First-principles data

When the ordered Hf0.5Ti0.5O2(0 1 0) surface (space group P2_1/m, No. 11) (3.8-Å-thick slab) is calculated with HSE06, the calculated E_g^dir is 5.830 eV.
When the (110) surface of SnTiO4 (space group I41md) (9.5 Å film) is calculated with HSE06, the calculated E_g^dir is 3.864 eV.